DFT results

We ran HSE06-D3(BJ)//r²SCAN+rVV10 on a neutral Te atom on Ge's site in Cl-terminated Ge(110) (1.36 nm² supercell) (remark: r2SCAN+rVV10 missed its lab check; includes the strain of a crowded layer; its electronic state is in doubt) and found that its E_seg, sixth layer → top layer, with the top-site Cl released as ½ Cl₂ gas (negative = favourable) is -0.51 eV.